Computed values

When tetragonal H5IrSr2 [I4mm] is calculated with GGA-PBE, the volume per atom is 14.1 Å³/atom. When orthorhombic Co2NaO6Te [Fdd2] is calculated with r2SCAN+U (remark: the magnetic order is undecided), the largest atomic magnetic moment is 2.60 Bohr magnetons, the saturation magnetisation μ_0M_s is 0.31 T and the lowest energy among non-FM spin configurations, referenced to FM is 1 meV per magnetic atom. We ran GGA-PBE on hexagonal B4Os5Zn [P-6m2] and found that its formation energy per atom is -0.14 eV atom⁻¹. We ran r²SCAN on rhombohedral AgAuF6 [R-3m] and found that its net magnetic moment μ is 0.00 μB per atom. We ran GGA-PBE on monoclinic Pb(IO3)2 (lead(II) iodate) [C2/c] and found that its volume per atom is 18.0 Å³/atom. We ran r²SCAN on tetragonal CoNiTa4 [I422] and found that its formation energy per atom is -0.22 eV atom⁻¹. We ran GGA-PBE on tetragonal CdS (cadmium sulphide) [I41md] and found that its mass density is 5.69 g cm⁻³, its E_hull (compound itself excluded from the hull) is 322 meV/atom, its crystal binding energy relative to isolated atoms is 2.24 eV atom⁻¹ and its DOS at the Fermi level is 0.02 per eV per atom. Measurements on CdS (P63mc) find a cohesive energy of 2.84 eV per atom (heats of formation). Measurements on CdS (greenockite, P63mc) find a density of 4.9 g/cm³ (298 K). When Heusler Ag2LiSn [Fm-3m] is calculated with the RPA on formation and cohesion (on PBEsol's orbitals), the E_coh (RPA) is 2.72 eV atom⁻¹. When C15 Co2Y is calculated with r²SCAN, the largest atomic magnetic moment is 1.47 Bohr magnetons, the saturation magnetisation μ_0M_s is 0.50 T, the abs((N_↑ − N_↓)/(N_↑ + N_↓)) at EF is 75 % and the lowest energy among non-FM spin configurations, referenced to FM is 35 meV per magnetic atom. In experiments on Co2Y (amorphous), the saturation moment per atom is 1.07 μB (per Co atom, extrapolated to 0 K). We ran r2SCAN+U+rVV10 on monoclinic Cl5Co2 [C2/m] and found that its mass density is 3.35 g cm⁻³ and its E_hull (compound itself excluded from the hull) is 77 meV/atom. When orthorhombic Ag5AsS4 [Cmc21] is calculated with GGA-PBE, the volume per atom is 22.2 Å³/atom. When tetragonal Ir4KO8 [I4/m] is calculated with GGA-PBE, the net magnetic moment μ is 0.00 μB per atom. When monoclinic CaV2O6 (calcium metavanadate) [C2/m] is calculated with r²SCAN, the formation energy per atom is -2.82 eV atom⁻¹. Experimentally, it has a formation enthalpy of -2330 kJ/mol (298 K). When triclinic FeO4Re [P-1] is calculated with r²SCAN, the formation energy per atom is -1.52 eV atom⁻¹. When triclinic BI3Mg3O3 [P-1] is calculated with GGA-PBE, the formation energy per atom is -1.89 eV atom⁻¹. When LiCo2FeS4 [I-4] is calculated with r²SCAN, the calculated band-gap energy is 0.85 eV. We ran GGA-PBE on hexagonal B3Ni7 [P63mc] and found that its formation energy per atom is -0.27 eV atom⁻¹. We ran r2SCANh on monoclinic Cl6CrCs2Mg [C2/m] and found that its r2SCANh band gap is 2.50 eV and its Eg,dir − Eg (r2SCANh) is 0.02 eV. When orthorhombic BePt2 [Cmcm] is calculated with a learned potential, the E(lowest other structure from search) − E(this crystal) after MLIP-only relaxation of both is -90 meV/atom. We ran r²SCAN on cubic Eu2FeH6 [Fm-3m] and found that its mass density is 6.34 g cm⁻³, its E_hull (compound itself excluded from the hull) is -118 meV/atom and its crystal binding energy relative to isolated atoms is 3.14 eV atom⁻¹. We ran r²SCAN on tetragonal FeSi2Ti2 [P4/mbm] and found that its mass density is 4.93 g cm⁻³, its crystal binding energy relative to isolated atoms is 5.34 eV atom⁻¹ and its DOS at the Fermi level is 0.421 per eV per atom. We ran HSEsol on monoclinic CaSe4Y2 [P2/m] and found that its calculated minimum vertical gap between the valence and conduction bands is 1.85 eV and its mass density is 4.59 g cm⁻³. Experimentally, CaSe4Y2 (Yb3Se4 type) has a density of 4.47 g/cm³ (X-ray). When rhombohedral Cd2Os(CN)6 (cadmium hexacyanoosmate(II)) [R-3] is calculated with r²SCAN, the net magnetic moment μ is 0.00 μB per atom. When monoclinic CrMgMnO4 [C2/c] (element: Mg) is calculated with r2SCAN+U, the average binding energy of the Mg atoms is 6.55 eV atom⁻¹, the average open-circuit voltage (OCV) for full magnesium removal is 3.27 V, the (V_filled − V_empty)/V_empty for Mg insertion is 10.6 %, the energy of the fully Mg-extracted structure relative to competing phases is 169 meV/atom and the mean Mg extraction potential from full to zero Mg content is 3.27 V. When orthorhombic Cu4Gd3Ge4 [Immm] is calculated with r²SCAN, the volume per atom is 17.8 Å³/atom. We ran HSE on triclinic BGeLiO3 [P-1] and found that its formation energy per atom is -2.05 eV atom⁻¹. We ran r²SCAN on cubic H6LiRuZr [F-43m] and found that its Fermi-level DOS projected onto H s states is 0.035 per eV per atom of any kind. When monoclinic AuF6Li2 [C2/m] is calculated with r²SCAN, the net magnetic moment μ is 0.00 μB per atom. When orthorhombic O13U5 [Pbcm] is calculated with r2SCAN+U, the net magnetic moment μ is 0.00 μB per atom. We ran r²SCAN on hexagonal CuLi2Pt3 [P63/mmc] and found that its mass density is 13.44 g cm⁻³, its crystal binding energy relative to isolated atoms is 4.49 eV atom⁻¹ and its DOS at the Fermi level is 0.31 per eV per atom. We ran r²SCAN on K2ZrSiO5 [Cmcm] and found that its mass density is 3.68 g cm⁻³, its E_hull (compound itself excluded from the hull) is 8 meV/atom and its crystal binding energy relative to isolated atoms is 5.91 eV atom⁻¹. We ran r²SCAN on the (221) cubic AlY3 surface [Pm-3m] and found that its surface energy γ is 1.06 J/m^2.